DFT results

Crystal  System  Functional  Pb partial atomic charge (Hirshfeld) [e]  Hirshfeld q(OH) per ligand [e]
gaseous Pb(OH)4  name: tetrahydroxolead  ωB97X-D3(BJ)  0.82  -0.20